DFT results

When the (010) surface of TaFeGe [Pnma] (7.6 Å film) is calculated with TM (remark: doubtful: it includes the strain energy of another functional's geometry), the γ_surf is 2.71 J m⁻².